crystal & case & functional & remark & log10(k′/s⁻¹), with k′ the pseudo-first-order rate constant at 100 Pa co-reactant and 200 °C & log10(k′/s⁻¹), with k′ the pseudo-first-order rate constant at 100 Pa co-reactant and 300 °C & log10(k′/s⁻¹), with k′ the pseudo-first-order rate constant at 100 Pa co-reactant and 400 °C \\
\hline
gas-phase reaction SiEt4 + NH3 → SiEt3(NH2) + C2H6 & - & transition-state theory on ωB97M(2)//PBE0-D3(BJ) & not checked against measurements; the barrier from the reactants' complex may be much higher & -22.8 & -18.3 & -15.1 \\
gas-phase reaction SbI3 + HF → SbFI2 + HI & - & transition-state theory on ωB97M-V//PBE0-D3(BJ) & not checked against measurements; the barrier from the reactants' complex may be much higher & -4.5 & -3.1 & -2.1 \\
the gas-phase reaction Si(NMe2)4 + HF → SiF(NMe2)3 + HNMe2 & - & transition-state theory on PBE0-D3(BJ) & not checked against measurements; the barrier from the reactants' complex may be much higher & -1.6 & -0.9 & -0.4 \\
gas-phase reaction Ir(Me-amd)(cod) + NH3 → Ir(NH2)(cod) + HMe-amd & Me-amd: N,N'-dimethylacetamidinato, cod: 1,5-cyclooctadiene & transition-state theory on PBE0-D3(BJ) & not checked against measurements; the saddle lies below the separated products; a species has a lower, rearranged form; the reactants first form a complex; the barrier from the reactants' complex may be much higher & -7.5 & -4.6 & -2.5 \\